Calculated properties

crystal; space group; case; method; remark; result
amorphous Si40O40N18C10H14 cell representing SiOCN with 11 at.% H; -; one CO2 molecule, at one cell's bottleneck, in a ring of 8 Si, 1 C, 1 N and 6 O atoms, centred 1.93 Å from the nearest atom of the undisturbed glass, closest contact O to O 2.40 Å; rev-vdW-DF2 on r2SCAN+rVV10 geometries; "not checked against measurements; the glass is a bond-switching model; for the intact gas, which may also react with the glass"; "activation energy of permeability (peak of the lowest-barrier path across the glass, gas-phase reference) 1.90 eV; overall diffusion barrier along the optimal minimum-energy path (MEP) through the glass, referenced to the lowest-energy site 2.36 eV"
h-BN; -; boron-site vacancy, at the measured lattice, charge -2, spin 1/2, about Cs symmetry, nucleus: N with 3 B at 1.44 to 1.49 Å, 2.47 Å from the atom with the most spin, mean of 2 alike; HSE06; -; "isotropic part of the nitrogen-14 hyperfine tensor 8.59 MHz; dipolar hyperfine coupling T of ¹⁴N (A∥ = A_iso + 2T) 1.32 MHz; ¹⁴N nuclear quadrupole coupling constant -0.18 MHz; ηQ 0.74; site spin magnetisation (Voronoi-cell integration) 0.021 electrons; integrated s spin density inside the atomic PAW sphere 0.003 electrons"
wurtzite GaN; P63mc; P on N's site next to P on N's site, charge 0, atom: Ga with 2 N at 1.91 to 1.92 Å and 2 P at 2.20 Å, 2.2 Å from the defect; r2SCAN; -; "ground-state Bader charge of Ga 1.24 e; change in Ga Bader charge relative to the perfect crystal -0.37 e"
reaction MoCl2(CO)(g) → MoCl2(g) + CO(g); -; -; PBE0-D3(BJ)//ωB97X-D3(BJ); "not checked against measurements; a ground state's spin is unsure"; dissociation energy at 0 K 1.21 eV
intermediate in the aqueous cleavage of the Si-O bond of Si(CH3)2(OH)-OSiH3 (a cluster model of a low-k organosilicate) by F⁻; -; "3 further explicit waters, etchant at 1 mol/L, associative path; at this point: adduct"; B3LYP-D4/C-PCM; -; "Si–O(leaving group) distance 1.847 angstrom; new Si–F bond length 1.811 angstrom; angle of the new bond relative to the bond to the leaving group 171 deg"
lone copper adatom at an A step on Cu(111) whose edge has tungsten in every second site; -; -; RPBE; "the slab's magnetism may be an artefact; the added element's arrangement is assumed"; E_step − E_terrace (adatom at the lower step edge) -0.842 eV
H/Si(001)-(2×1) (fully covered apart from the reacting sites); -; band of the wag of SiH2 bonded to Ge and Si (one mode per cell) at the reacting site after the step Si2H6(g) → Si2H5* + H* (at the two atoms of one dimer (bare Si and bare Ge)), 2.4 nm² supercell; PBEsol; the product may have lower forms; harmonic normal-mode frequency 647 cm⁻¹
non-crystalline InGaZnO4 formed by cooling at 3 kelvin per picosecond; -; "In atom (neighbours O at 2.09, 2.14, 2.19, 2.19, 2.29 and 2.32 Å; nearest metal Zn at 2.93 Å), quenched structure 5, no defects"; r2SCAN ΔSCF; "not checked against measurements; a learned potential made the glass"; EB(In 3d) − ⟨EB(In 3d, defect-free film)⟩ -0.08 eV
isolated neutral S–Te atom pair; -; lowest-energy electronic solution found, vs. two non-interacting atoms; scalar-relativistic Hartree-Fock; not checked against measurements; "E_int at R = 0.25 Å 8749.3 eV; E_int at R = 0.3 Å 5849.9 eV; E_int at R = 0.35 Å 3999.8 eV; E_int at R = 0.45 Å 2041.9 eV; E_int at R = 0.5 Å 1528.6 eV; E_int at R = 0.6 Å 913.0 eV"
aqueous cleavage of the Si-O bond of Si(OH)3-OSO2OH (a cluster model of SiO2 in sulfuric acid) by H3PO4; -; 3 additional explicit H₂O, etchant at 1 mol L⁻¹, associative reaction path; ωB97M-V/C-PCM//B3LYP-D4; "this method missed its lab check; in ωB97M-V/SMD it lies below a neighboring minimum, so is no barrier from that side"; Gibbs free energy of TS2 (Si–O bond cleavage with H transfer) relative to the separated reactants at 25 °C 6.1 kJ/mol
amorphous In-Zn-O with In:Zn = 1:2; -; metal atom (of those within 4 Å) whose 1s level changes most at interstitial H (charge +1); LAK on r2SCAN geometries; "such values missed their lab check; a learned potential made the glass; some sites aren't minima in HSE06; some sites include a lasting rearrangement of the glass"; "average absolute value of e²qQ/h (C_Q) for ⁶⁷Zn at 4 such sites occupied by zinc 23.9 MHz; smallest magnitude of C_Q = e²qQ/h for ⁶⁷Zn among 4 sites where the species is Zn 16.8 MHz; largest absolute ⁶⁷Zn NQCC (C_Q) of 4 sites with Zn in that position 33.5 MHz; 1σ spread in the magnitude of C_Q(⁶⁷Zn) across 4 Zn sites 7.6 MHz"
Ta; Im-3m, No. 229; substrate-free layer, 1.17 nm thick, parallel to the (110) plane, 5 atomic planes, ordered array of 6.5 Cl adatoms per nm² on the upper surface, at 300 K, current flow in the [1-1-1] direction; PBEsol on rescaled r2SCAN geometries; not checked against measurements; "ballistic conductance per unit width 16.9 G₀/nm; ballistic Landauer conductance per cross-sectional area G/A 1.13 ×10¹⁵ S/m²; per-area ballistic conductance ratio (G/A)/(G/A)_bulk 0.626; conductivity relative to bulk at the same constant relaxation time 0.403; fraction of the adsorbate-free film's ballistic conductance along the same lattice direction 0.844"
InCl3 on clean β-Ga2O3(010); -; coverage 0.73 × 10¹⁴ cm⁻², molecular state; rev-vdW-DF2//r2SCAN+rVV10; "not checked against measurements; partly dissociated, with a bond stretched by over 18%; counts from the monomer, though the vapour can be largely dimers; the surface is metastable, as it has a lower form; a bond of the surface opens"; electronic adsorption energy ΔE_ads, exothermic negative -3.27 eV
bare Mo(110); -; "surface Mo atom (bonded to H and 10 Mo; level with the adsorbate-free surface's top heavy atom; one of 3 alike) beside reacted HBr (split into Br (on Mo) and H (on Mo)), coverage 0.89 per nm²"; r2SCAN ΔSCF on r2SCAN+rVV10 geometries; other products may be lower; "EB(Mo 3d5/2) (EF = 0, calibrated to one experimental line) 227.74 eV; binding energy offset of the molybdenum 3d5/2 photoemission peak from the substrate's own peak -0.15 eV; Mo 3d5/2 BE shift from the substrate line (initial-state part only) -0.01 eV; core-hole screening contribution to the Mo 3d5/2 BE shift relative to the substrate signal -0.14 eV"
the reaction CH2CHC* → CHCHC* + H* on Ni(111); -; -; r2SCAN+rVV10//rev-vdW-DF2; not checked against measurements; surface reaction energy ΔE, each adsorbate in its own cell -0.13 eV
rhombohedral AlF3; -; titanium at an interstitial site; r2SCAN; the guest may have taken a host atom's site; closest titanium–fluorine distance, charge state +4 1.78 angstrom
LuPtSn; P-62m, No. 189; r2SCAN-optimized geometry; r2SCAN+SOC; -; Fermi velocity averaged over the Fermi surface 5.57 ×10⁵ m/s
O interstitial at the 53° asymmetric GB (12 -10 -2 3)/(-4 -6 10 13) in hcp Ru; -; site at rank 135 of 161 in descending stability according to a machine-learned interatomic potential, solute atoms per area 0.77 nm⁻²; r2SCAN; "not checked against measurements; may depend on the cell's size"; impurity segregation energy from the most stable site in the ruthenium bulk (negative if the impurity is bound) -0.12 eV
gaseous MnF; -; name: manganese monofluoride; binary-encounter-Bethe (BEB) theory on Hartree-Fock orbitals with an ωB97M-V threshold; "not checked against measurements; Hartree-Fock's electronic state may differ from DFT's"; "σ_ion (total, electron impact, 70 eV) 4.34 Å²; σ_ion (total, electron impact, 100 eV) 4.42 Å²; σ_ion (total, electron impact, 200 eV) 3.90 Å²; σ_ion (total, electron impact, 500 eV) 2.58 Å²; σ_ion (total, electron impact, 1000 eV) 1.66 Å²"
gas-phase reaction SeCl(OiPr) → SeCl + OiPr; -; -; PBE0-D3(BJ); not checked against measurements; "bond strength as the dissociation enthalpy at T = 298 K 226.4 kJ/mol; entropy of reaction at 298 K and 1 bar 162 J/(mol K)"
CaIrIn4; Pmma, No. 51; r2SCAN-optimized geometry with lattice parameters b < c < a; r2SCAN; -; "ρ₀λ product along a (constant mean free path approximation) 39.0 ×10⁻¹⁶ Ω m²; ρ₀λ product along b (constant mean free path approximation) 20.9 ×10⁻¹⁶ Ω m²; (ρ₀λ)_c, constant mean free path 38.1 ×10⁻¹⁶ Ω m²; resistivity times electron mean free path (same λ for all states, from the directional mean of the conductivity) 30.0 ×10⁻¹⁶ Ω m²"
Al(CH3CH(CH2)CH3)3 adsorbed on Al-terminated θ-CuAl2(001) precovered with 1.1 acac per nm²; -; 1.83 nm² cell, acac: acetylacetonate; rev-vdW-DF2; the surface itself rearranges; "q_ads (Bader) -0.47 e; adsorption-induced work function change -0.24 eV; top harmonic vibrational frequency of the adsorbed species 3010 cm⁻¹"
cubic Y2O3; Ia-3, No. 206; tungsten at an interstitial site; G0W0 from r2SCAN + r2SCAN relaxation energies; "a lower state may be missing; spin-orbit coupling matters here, and is left out; less sure for a partly filled d or f shell; the host's gap may be too narrow; not converged with the cell's size; not checked against measurements"; donor level (+/0) above Ev 4.49 eV
Ce-doped polar orthorhombic (Pca2_1) HfO2 with Ce on 12.5% of cation sites, the dopants filling adjacent cation planes normal to the polar phase's c axis in turn; -; 0 GPa, relaxed Hf28Ce4O64 supercell, single domain, 1-axis on the long axis, 3-axis on the polarization vector as defined from cubic fluorite; PBEsol; not checked against measurements; "C44 85 GPa; C55 78 GPa; C66 118 GPa"
oxygen vacancy near the a-ZrO2/a-Al2O3 interface; -; within a-ZrO2, 4.2 Å beyond interface 1, first shell of 3 Zr; HISS; "one site in one model; the glass itself may hold the carrier; the same calculation in HSE06 missed its lab check"; "E(+1/0) − EV, with EV of amorphous ZrO2 4.97 eV; E(0/-1) − EV, with EV of amorphous ZrO2 5.36 eV; E(-1/-2) − EV, with EV of amorphous ZrO2 5.54 eV"
ordered Ga0.125Al0.875N; Cm, No. 8; tungsten dopant on an aluminum site, atomically ordered alloy, substitution at the 4b Wyckoff site, 4 neighbouring N atoms, average site–N distance 1.89 Å; r2SCAN; this charge state isn't settled; "closest tungsten–nitrogen distance, charge state 0 2.02 angstrom; distance of the W atom from the lattice site, charge 0 0.22 angstrom; closest tungsten–nitrogen distance, charge state -1 2.06 angstrom; distance of the W atom from the lattice site, charge -1 0.54 angstrom; closest tungsten–nitrogen distance, charge state -2 2.12 angstrom; distance of the W atom from the lattice site, charge -2 0.27 angstrom"
SrTiO3 (perovskite); -; Cc-phase film, (111) orientation, epitaxially clamped to SrMoO3; HSE06 on r2SCAN+rVV10 geometries; "not checked against measurements; functionals give different space groups"; calculated energy band gap 3.6 eV
TiN(100) (clean surface); -; full inhibitor layer of pyrrole (bound by pyrrole → C4H4N* + ½ H2), surface cell area 1.78 nm², 3.9 molecules nm⁻²; optB88-vdW//r2SCAN+rVV10; r2SCAN+rVV10 missed its lab check on layers' densities and losses; "mean ΔE_rxn per molecule -1.10 eV; reaction energy for re-adsorption of the most weakly bound molecule -1.06 eV"
w-Al0.83Sc0.17N:Gd with Gd at 2.08% of cation sites; -; stress-free, Al39Sc8GdN48 SQS supercell, one configuration, monodomain; HSE06; the same calculation in r2SCAN+rVV10 missed its lab check; "d33 10.7 pm/V; d31 -4.2 pm/V; d15 -3.0 pm/V; effective piezoelectric coefficient d33,f of a clamped film along c 6.99 pm/V"
rutile TiO2 with 1 Ta for Ti and 1 N for O in 8 formula units; -; lowest arrangement found, stress-free, space group Cm, the ideal rutile cell's axes a ≤ b; LDA; "the same calculation in r2SCAN+rVV10 missed its lab check; undoped rutile TiO2 comes out much too soft"; "soft-mode wavenumber along a 84 cm⁻¹; frequency of the soft mode polarized along b 84 cm⁻¹; c-axis soft-mode frequency 99 cm⁻¹; fraction of the a-axis ionic permittivity due to the soft mode 0.15; fraction of the b-axis ionic permittivity due to the soft mode 0.15; proportion of the ionic dielectric response along c arising from the soft phonon 0.29"
amorphous Ga-Zn oxide (Ga:Zn = 1:1); -; "O atom (bonded to 3 Ga; 2.85 Å from the defect) at interstitial H (charge +1; as a hydroxyl; nearest metals Ga at 2.4 Å, Ga at 2.6 Å, Zn at 2.6 Å, Zn at 2.6 Å and Zn at 2.6 Å)"; r2SCAN; "such values missed their lab check; a learned potential made the glass; includes a lasting rearrangement of the glass"; "¹⁷O quadrupole coupling constant (C_Q) 5.55 MHz; asymmetry parameter η of the electric field gradient tensor 0.29"
bare W(110) vs. amorphous Si3N4 (4.3 nm⁻² NH2, 4.3 nm⁻² NH); -; "initial uptake of MoCl5 after the inhibitor HCOOH (100 Pa; a layer with a one-molecule gap in each cell wherever it stays), precursor supplied at 10 Pa"; transition-state theory on optB88-vdW//r2SCAN+rVV10 (no better than guessing on published processes); "r2SCAN+rVV10 missed its lab check on sticking probabilities; first steps on ideal surfaces, not a film's selectivity; one patch of a glass that a learned potential made; the limits are for a further step that takes 1 s or no time; the slab has a lower form; this approach missed its lab check on selectivity; uptake on Si3N4 may be too low"; "lower limit of log10 of the uptake-rate ratio W(110)/Si3N4 at 250 °C 0.5; upper bound of log_10(r_W(110)/r_Si3N4), r = uptake rate, at 250 °C 4.0"